DFT results

- AlN(10$\bar{1}$0) with F on all top-layer Al sites and H on all top-layer N sites, one atom per site, recoil ejection of H from the surface, H atom 0.64 Å below the topmost atom, with 1 H-N bond to the surface, recoil along the outward surface normal, 0.93 nm² cell, 0 K: r2SCAN molecular dynamics (remark: not checked against measurements) estimated outward kinetic energy of the ejected H atom after a recoil of 5.507 eV 0.14 eV, estimated outward kinetic energy of the ejected H atom after a recoil of 7.553 eV 2.27 eV
- bare p(2×2) buckled-dimer (100) surface of silicon modified by adding 1.7 hydrogen atoms per square nanometer, recoil ejection of H from the surface, hydrogen at the very top of the slab, attached through 1 H–Si bond, recoiling perpendicularly outward, 0 K, 1.18 nm² cell: r2SCAN molecular dynamics (remark: not checked against measurements) estimated outward kinetic energy of the ejected H atom after a recoil of 3.689 eV 0.09 eV, estimated outward kinetic energy of the ejected H atom after a recoil of 5.189 eV 1.64 eV